{"formula": "atomistic model 2 of the all-amorphous SiO2-on-InGaZnO4 stack", "case": "Si atom (bonded to 1 F at 1.58 Å and 3 O at 1.62 to 1.64 Å; bonded to the added F; 0.9 Å into the amorphous SiO2 from the interface) at an O vacancy with added 2 F (charge 0; at the interface) in a stack", "xc": "HSE06 ΔSCF", "remark": "atoms' shifts narrowly missed their lab check; one small model of the interface; the frozen core made Si's shifts 12% too large in test molecules", "XPS binding-energy shift of Si 2p from the same atom's defect-free value [eV]": 0.62}
{"formula": "SiO2 on Si0.5Ge0.5(001) strained to Si", "case": "Si atom (bonded to 1 O at 1.68 Å, 1 Ge at 2.41 Å and 2 Si at 2.41 to 2.58 Å; 1.4 Å from the defect's centre; 0.4 Å into the Si0.5Ge0.5 from the interface) at an O vacancy (charge 0; 0.7 Å into the amorphous SiO2 from the interface) in a stack", "xc": "HSE06 ΔSCF", "remark": "atoms' shifts narrowly missed their lab check; one small model of the interface; the alloy is an ordered stand-in; the frozen core made Si's shifts 12% too large in test molecules", "Si 2p CLS vs. the mean BE in the defect-free Si0.5Ge0.5 interior [eV]": 1.60}
{"formula": "Si0.75Ge0.25(001) channel strained to Si with HfO2/SiO2 as gate dielectric", "case": "Si atom (bonded to 1 H at 1.48 Å, 2 Si at 2.32 to 2.33 Å and 1 Ge at 2.38 Å; bonded to the added H; 1.6 Å into the Si0.75Ge0.25 from the Si0.75Ge0.25/SiO2 interface at the channel's upper face) at a Si vacancy with added 3 H (charge 0; spin moment 1 μB; 2.9 Å into the Si0.75Ge0.25 from the Si0.75Ge0.25/SiO2 interface at the channel's upper face) in a stack", "xc": "PBEsol ΔSCF on HSE06 geometries", "remark": "atoms' shifts narrowly missed their lab check; one small model of the interface; the alloy is an ordered stand-in; the mean of any spin-split line; the frozen core made Si's shifts 12% too large in test molecules", "Si 2p CLS vs. the mean BE in the defect-free Si0.75Ge0.25 interior [eV]": -0.16}
{"formula": "Si4O5N2 on Si(001)", "case": "Si atom (bonded to 1 F at 1.58 Å, 2 O at 1.64 to 1.66 Å and 1 N at 1.76 Å; bonded to the added F; 2.4 Å into the amorphous Si4O5N2 from the interface) at an O vacancy with added F (charge -1; 2.1 Å into the amorphous Si4O5N2 from the interface) in a stack", "xc": "HSE06 ΔSCF", "remark": "atoms' shifts narrowly missed their lab check; one small model of the interface; the frozen core made Si's shifts 12% too large in test molecules", "XPS binding-energy shift of Si 2p from the same atom's defect-free value [eV]": -0.07}
{"formula": "Si3N4/Al0.25Ga0.75N (polar faces)", "case": "Si atom (bonded to 4 N at 1.66 to 1.87 Å; 1.8 Å from the defect's centre; 2.9 Å into the amorphous Si3N4 from the interface at the N face (000-1) of Al0.25Ga0.75N) at an N vacancy (charge +1; 2.3 Å into the amorphous Si3N4 from the interface at the N face (000-1) of Al0.25Ga0.75N) in a stack", "xc": "HSE06 ΔSCF", "remark": "atoms' shifts narrowly missed their lab check; one small model of the interface; includes a wider rearrangement of the stack; a bond of the stack has broken; a lower structure may be missing; the frozen core made Si's shifts 12% too large in test molecules", "ΔBE(Si 2p) vs. the interior mean of defect-free amorphous Si3N4 [eV]": 0.25}
{"formula": "amorphous ZrO2 on an amorphous SiO2 substrate", "case": "Si atom (bonded to 4 O at 1.61 to 1.64 Å; 3.5 Å from the defect's centre; 2.4 Å into the amorphous SiO2 from the interface) at interstitial H (charge +1; 2.0 Å into the amorphous SiO2 from the interface) in a stack", "xc": "HSE06 ΔSCF", "remark": "atoms' shifts narrowly missed their lab check; one small model of the interface; the frozen core made Si's shifts 12% too large in test molecules", "ΔBE(Si 2p) vs. the interior mean of defect-free amorphous SiO2 [eV]": 0.01}
{"formula": "SiO2/Si3N4", "case": "Si atom (bonded to 1 O at 1.71 Å, 3 N at 1.75 to 1.81 Å and 1 Se at 2.44 Å; bonded to the added Se; 2.0 Å into the amorphous Si3N4 from the interface) at an N dangling bond (backed by two Si) with Se in place of the N (charge -2; 3.7 Å into the amorphous Si3N4 from the interface) in a stack", "xc": "HSE06 ΔSCF", "remark": "atoms' shifts narrowly missed their lab check; one small model of the interface; atoms move off their sites; the frozen core made Si's shifts 12% too large in test molecules", "XPS binding-energy shift of Si 2p from the same atom's defect-free value [eV]": -1.90}
{"formula": "nitrided SiO2 on the polar faces of 4H-SiC", "case": "Si atom (bonded to 4 C at 1.79 to 1.96 Å; 1.8 Å from the defect's centre; 1.4 Å into the 4H-SiC from the interface at the C face (000-1) of 4H-SiC) at a C dangling bond (backed by three Si) (charge -1; 0.9 Å into the 4H-SiC from the interface at the C face (000-1) of 4H-SiC) in a stack", "xc": "r²SCAN ΔSCF on HSE06 geometries", "remark": "atoms' shifts narrowly missed their lab check; one small model of the interface; the frozen core made Si's shifts 12% too large in test molecules", "Si 2p binding energy shift with respect to the average in the interior of defect-free 4H-SiC [eV]": -0.69}
{"formula": "HfO2 film on the Si(001) substrate", "case": "Si atom (bonded to 1 P at 2.33 Å and 3 Si at 2.37 to 2.42 Å; bonded to the added P; 1.6 Å into the Si from the interface) at a Si dangling bond (backed by two Si and one O) with P in place of the Si (charge 0; 0.4 Å into the Si from the interface) in a stack", "xc": "HSE06 ΔSCF", "remark": "atoms' shifts narrowly missed their lab check; one small model of the interface; the frozen core made Si's shifts 12% too large in test molecules", "Si 2p CLS vs. the average BE inside defect-free Si [eV]": 0.29}
{"formula": "SiO2 on Si0.75Ge0.25(001) strained to Si", "case": "Si atom (bonded to 3 O at 1.63 to 1.65 Å and 1 Si at 2.38 Å; 2.2 Å from the defect's centre; 0.1 Å into the amorphous SiO2 from the interface) at a Si vacancy (charge 0; 2.0 Å into the Si0.75Ge0.25 from the interface) in a stack", "xc": "PBEsol ΔSCF on HSE06 geometries", "remark": "atoms' shifts narrowly missed their lab check; one small model of the interface; the alloy is an ordered stand-in; atoms move off their sites; the frozen core made Si's shifts 12% too large in test molecules; includes this model's interface dipole", "Si 2p CLS vs. the mean BE in the defect-free Si0.75Ge0.25 interior [eV]": 2.66, "Si 2p initial-state shift with respect to the average binding energy in the interior of the Si0.75Ge0.25 without the defect [eV]": 1.53, "final-state shift ΔE_fin(Si 2p) relative to the defect-free Si0.75Ge0.25 interior mean [eV]": 1.13}
{"formula": "Si3N4/GaN (polar faces)", "case": "Si atom (bonded to 4 N at 1.71 to 1.78 Å; 3.4 Å from the defect's centre; 3.2 Å into the amorphous Si3N4 from the interface at the N face (000-1) of GaN) at an N vacancy (charge +3; 4.0 Å into the amorphous Si3N4 from the interface at the N face (000-1) of GaN) in a stack", "xc": "r²SCAN ΔSCF on HSE06 geometries", "remark": "atoms' shifts narrowly missed their lab check; one small model of the interface; the frozen core made Si's shifts 12% too large in test molecules", "ΔBE(Si 2p) vs. the interior mean of defect-free amorphous Si3N4 [eV]": 1.03}
{"formula": "film of ZrO2 on SiO2-covered Si(001)", "case": "Si atom (bonded to 1 O at 1.65 Å and 3 Si at 2.38 to 2.49 Å; 1.3 Å from the defect's centre; 0.4 Å into the Si from the Si/SiO2 interface at the channel's upper face) at an O vacancy (charge 0; 0.1 Å into the amorphous SiO2 from the Si/SiO2 interface at the channel's upper face) in a stack", "xc": "HSE06 ΔSCF", "remark": "atoms' shifts narrowly missed their lab check; one small model of the interface; the frozen core made Si's shifts 12% too large in test molecules", "Si 2p CLS vs. the average BE inside defect-free Si [eV]": 1.20}
{"formula": "4H-SiC", "case": "complex formed by chlorine replacing carbon and gallium replacing silicon, 4H polytype, charge 0, on the Si site with 4 C at 1.89 to 1.90 Å and the C site with 4 Si at 1.88 to 1.90 Å, atom: Si with 3 C at 1.85 Å and 3 Si at 2.48 to 2.50 Å, 2.6 Å from the defect", "xc": "r²SCAN ΔSCF", "remark": "such values missed their lab check; the frozen core may make Si's shifts 10 to 20% too large", "Si 2p XPS chemical shift vs. the equivalent site in the defect-free crystal [eV]": -1.14, "Si 2p core-level shift with respect to the site-averaged pristine bulk value [eV]": -1.15, "initial-state Si 2p binding-energy shift with respect to the corresponding site in the pristine crystal [eV]": -0.58, "core-hole screening component of the silicon 2p XPS chemical shift vs. the same crystallographic site in the defect-free crystal [eV]": -0.56}
{"formula": "SiO2 on Si(110)", "case": "Si atom (bonded to 3 Si at 2.33 to 2.38 Å; 2.1 Å from the defect's centre; 3.0 Å into the Si from the interface) at a Si vacancy (charge -2; 2.9 Å into the Si from the interface) in a stack", "xc": "HSE06 ΔSCF", "remark": "atoms' shifts narrowly missed their lab check; one small model of the interface; the frozen core made Si's shifts 12% too large in test molecules", "XPS binding-energy shift of Si 2p from the same atom's defect-free value [eV]": -1.34}
{"formula": "Si3N4 film on the Si(001) substrate", "case": "Si atom (bonded to 4 N at 1.69 to 1.79 Å; 2.8 Å from the defect's centre; 3.1 Å into the amorphous Si3N4 from the interface) at interstitial H (charge +1; 4.2 Å into the amorphous Si3N4 from the interface) in a stack", "xc": "PBEsol ΔSCF on HSE06 geometries", "remark": "atoms' shifts narrowly missed their lab check; one small model of the interface; the frozen core made Si's shifts 12% too large in test molecules", "XPS binding-energy shift of Si 2p from the same atom's defect-free value [eV]": 0.34, "Si 2p binding-energy shift excluding final-state screening, vs. the same atom with no defect [eV]": 0.34, "final-state relaxation contribution to the Si 2p BE shift vs. the same atom with no defect [eV]": 0.00}
{"formula": "orthorhombic HfO2(100) on amorphous SiO2", "case": "Si atom (bonded to 4 O at 1.60 to 1.67 Å; 2.3 Å from the defect's centre; 1.7 Å into the amorphous SiO2 from the interface) at interstitial H (charge +1; 1.4 Å into the amorphous SiO2 from the interface) in a stack", "xc": "HSE06 ΔSCF", "remark": "atoms' shifts narrowly missed their lab check; one small model of the interface; the frozen core made Si's shifts 12% too large in test molecules", "XPS binding-energy shift of Si 2p from the same atom's defect-free value [eV]": 1.31}
{"formula": "HfO2/SiO2 on Si0.5Ge0.5(001) strained to Si", "case": "Si atom (bonded to 1 F at 1.61 Å, 2 Si at 2.37 to 2.44 Å and 1 Ge at 2.41 Å; bonded to the added F; 0.5 Å into the Si0.5Ge0.5 from the Si0.5Ge0.5/SiO2 interface at the channel's upper face) at a Si dangling bond (backed by two Si and one Ge) with added F (charge 0; 0.2 Å into the amorphous SiO2 from the Si0.5Ge0.5/SiO2 interface at the channel's upper face) in a stack", "xc": "r²SCAN ΔSCF on HSE06 geometries", "remark": "atoms' shifts narrowly missed their lab check; one small model of the interface; the alloy is an ordered stand-in; the frozen core made Si's shifts 12% too large in test molecules", "XPS binding-energy shift of Si 2p from the same atom's defect-free value [eV]": 0.99}
{"formula": "SiO2/GaN (polar faces)", "case": "Si atom (bonded to 3 O at 1.57 to 1.67 Å and 1 N at 1.80 Å; 2.1 Å from the defect's centre; 1.1 Å into the amorphous SiO2 from the interface at the N face (000-1) of GaN) at an O vacancy (charge +2; 1.3 Å into the amorphous SiO2 from the interface at the N face (000-1) of GaN) in a stack", "xc": "HSE06 ΔSCF", "remark": "atoms' shifts narrowly missed their lab check; one small model of the interface; includes a wider rearrangement of the stack; the frozen core made Si's shifts 12% too large in test molecules", "XPS binding-energy shift of Si 2p from the same atom's defect-free value [eV]": 1.37}
{"formula": "Hf0.5Zr0.5O2 (orthorhombic, (100) orientation) on SiO2 (amorphous)", "case": "Si atom (bonded to 3 O at 1.60 to 1.63 Å and 1 Si at 2.38 Å; 1.4 Å from the defect's centre; 4.9 Å into the amorphous SiO2 from the interface) at an O vacancy (charge 0; 5.7 Å into the amorphous SiO2 from the interface) in a stack", "xc": "PBEsol ΔSCF on HSE06 geometries", "remark": "atoms' shifts narrowly missed their lab check; one small model of the interface; the alloy is an ordered stand-in; the frozen core made Si's shifts 12% too large in test molecules", "XPS binding-energy shift of Si 2p from the same atom's defect-free value [eV]": -0.73, "Si 2p binding-energy shift excluding final-state screening, vs. the same atom with no defect [eV]": -0.31, "final-state relaxation contribution to the Si 2p BE shift vs. the same atom with no defect [eV]": -0.42}
{"formula": "amorphous Al2O3 on an amorphous SiO2 substrate", "case": "Si atom (bonded to 1 H at 1.48 Å and 4 O at 1.70 to 1.78 Å; bonded to the added H; 4.1 Å into the amorphous SiO2 from the interface) at interstitial H (charge -1; 4.5 Å into the amorphous SiO2 from the interface) in a stack", "xc": "r²SCAN ΔSCF on HSE06 geometries", "remark": "atoms' shifts narrowly missed their lab check; one small model of the interface; the frozen core made Si's shifts 12% too large in test molecules", "XPS binding-energy shift of Si 2p from the same atom's defect-free value [eV]": -2.29}
{"formula": "diamond-cubic Ge", "case": "complex formed by a substitutional silicon impurity and lithium at an interstitial site, at the measured lattice, charge +1, atom: Si with 4 Ge at 2.41 to 2.45 Å and 1 Li at 2.86 Å, part of the defect", "xc": "r²SCAN ΔSCF", "remark": "such values missed their lab check; one k-point can split like atoms by about 0.3 eV; the frozen core may make Si's shifts 10 to 20% too large", "Si 2p binding energy minus that of silicon substituting for germanium in charge state 0 [eV]": 0.29, "initial-state term of ΔEB(Si 2p) (reference: Si on the Ge site, defect charge 0) [eV]": 0.31, "core-hole screening contribution to the Si 2p binding-energy shift with respect to substitutional Si_Ge with charge 0 [eV]": -0.02}
{"formula": "Hf0.5Zr0.5O2/SiO2 on Si(001)", "case": "Si atom (bonded to 3 O at 1.65 to 1.66 Å and 1 Si at 2.49 Å; 1.4 Å from the defect's centre; 2.8 Å into the amorphous SiO2 from the Si/SiO2 interface at the channel's lower face) at an O vacancy (charge 0; 1.7 Å into the amorphous SiO2 from the SiO2/Hf0.5Zr0.5O2 interface nearest the channel's lower face) in a stack", "xc": "HSE06 ΔSCF", "remark": "atoms' shifts narrowly missed their lab check; one small model of the interface; the frozen core made Si's shifts 12% too large in test molecules; includes this model's interface dipole", "Si 2p CLS vs. the average BE inside defect-free Si [eV]": 3.67}
{"formula": "m-ZrO2", "case": "complex formed by lanthanum replacing zirconium and silicon replacing zirconium, charge -1, atom: Si with 4 O at 1.63 to 1.69 Å, part of the defect", "xc": "PBEsol ΔSCF on r²SCAN geometries", "remark": "such values missed their lab check; the frozen core may make Si's shifts 10 to 20% too large", "Si 2p binding energy minus that of silicon substituting for zirconium in charge state 0 [eV]": -0.34}
{"formula": "Al2O3 film on the Si(001) substrate", "case": "Si atom (bonded to 1 F at 1.60 Å, 1 O at 1.65 Å and 2 Si at 2.31 to 2.33 Å; bonded to the added F; 0.8 Å into the Si from the interface) at a Si dangling bond (backed by two Si and one O) with added F (charge 0; 0.2 Å into the Si from the interface) in a stack", "xc": "r²SCAN ΔSCF on HSE06 geometries", "remark": "atoms' shifts narrowly missed their lab check; one small model of the interface; the frozen core made Si's shifts 12% too large in test molecules", "Si 2p CLS vs. the average BE inside defect-free Si [eV]": 1.88}